DFT results

- AgNi2Sn6 [C2/m, no. 12]: TASK density of states within about 0.2 eV of the Fermi level 0.396 states/eV per atom